First-principles data

- a shorted capacitor of polar (Pca21) Hf0.5Zr0.5O2 (001) between Ta-ended TaN(111) electrodes, 8 cation planes thick, ordered alloy, rock-salt TaN strained to fit the film, abrupt single-domain model, polarization counted from cubic fluorite, with 1 O added for each outermost cation at its top interface, polarized away from the top interface: PBEsol on r2SCAN+rVV10 geometries (remark: the same calculation in HSE06 missed its lab check) n-type SBH (polarization away from the interface) 0.71 eV, Schottky barrier for electrons ΦBn (P toward the contact) 1.55 eV, φBp at the interface where P points from the electrode into the film 3.35 eV, p-type Schottky barrier with polarisation pointing towards the interface 2.51 eV
- monoclinic HfO2 (space group P2_1/c), Ti_Hf-Y_Hf complex, charge 0, spin 1/2, about C1 symmetry, nucleus: Hf with 7 O at 2.01 to 2.28 Å, 2.16 Å from the atom with the most spin: DD-PBE0 on HSE06 geometries (remark: a lower, rearranged state exists) local spin population from Voronoi analysis -0.005 electrons